First-principles data

Formula, System, Method, Remark, "log10 of the surface reaction rate constant in s⁻¹, starting from the adsorbed state, at 400 °C", "log10 of the surface reaction rate constant in s⁻¹, starting from the adsorbed state, at 600 °C", "log10 of the surface reaction rate constant in s⁻¹, starting from the adsorbed state, at 800 °C", "log10 of the surface reaction rate constant in s⁻¹, starting from the adsorbed state, at 1000 °C"
otherwise H-covered Si(001)-2×1 with rebonded SB steps, "reaction GeCl2(g) → GeCl2* (addition to dangling bonds; the Ge atom bridges the two sites) at the two atoms of the upper terrace's last dimer (bare Si and bare Si), 4.73 nm² cell", transition-state theory on RPBE//r²SCAN+rVV10, r2SCAN+rVV10 missed its lab check on barriers; a lower path may exist, 11.7, 11.9, 12.0, 12.1